{"formula": "the reaction MoH* + H* → Mo* + H2* on Mo(110)", "xc": "rev-vdW-DF2", "remark": "this method missed its lab check; only an estimate, as no saddle converged", "activation barrier from the separately adsorbed reactants [eV]": 0.99}
{"formula": "step in which adsorbed CH3C(C)CHC(CH2)CH3 and adsorbed O react to give adsorbed CH3C(C)CHC(CH)CH3 and adsorbed OH on Ru(0001)", "xc": "optB88-vdW//rev-vdW-DF2", "remark": "the same calculation in rev-vdW-DF2 missed its lab check", "activation barrier from the separately adsorbed reactants [eV]": 1.54}